[PET-MAD-S 1.6 (machine-learned potential)] AlAgGeS₄ (C2, no. 5): average volume per atom = 23 Å3/atom
[r2SCAN] NbTa₃Zr₂N₂ (P4mm, no. 99), -0.8% biaxial strain in the (001) plane: average volume per atom = 15 Å3/atom
[PBEsol] Mo₂Co₄NbTa (P4̄m2, no. 115), +0.5% biaxial strain in the (001) plane: average volume per atom = 13 Å3/atom
[SevenNet-l3i5 (machine-learned potential)] Al₆Co₆Ti (Immm, no. 71): average volume per atom = 13 Å3/atom
[SCAN] AlFe₂Cr (F4̄3m, no. 216): average volume per atom = 12 Å3/atom
[HSE12] SnZnIn₂Se₄ (I4̄2m, no. 121): average volume per atom = 27 Å3/atom
[r2SCAN] MoNiMn₂O₆ (R3, no. 146), at 8 GPa (remark: doubtful): average volume per atom = 10 Å3/atom
[PBEsol] HfRuGe (Ima2): average volume per atom = 16 Å3/atom
[r2SCAN] Pb₃Cd₃LaCe (P4̄m2, no. 115), -2.4% biaxial strain in the (100) plane: average volume per atom = 26 Å3/atom
[PET-OMat-S (machine-learned potential)] AuVTi₂ (Ama2, no. 40): average volume per atom = 16 Å3/atom
[r2SCAN] AlIn₅P₅Sb (Pmm2, no. 25), -1% uniaxial strain along [100]: average volume per atom = 26 Å3/atom
[r2SCAN] In₂CS (I4̄2d, no. 122), +1.5% uniaxial strain along [110]: average volume per atom = 21 Å3/atom
[PBEsol] Ni3ZnO7 (R-3), +2% biaxial strain in the (0001) plane: average volume per atom = 10 Å3/atom
[PET-MAD-S 1.6+D3(BJ) (machine-learned potential)] AuVF6 (R-3): average volume per atom = 14 Å3/atom
[LDA] NbRb₃SeTe₃ (R3m, no. 160): average volume per atom = 37 Å3/atom
[Stillinger-Weber (force field)] Hg₂Cd₂STe₃ (P3m1, no. 156): average volume per atom = 31 Å3/atom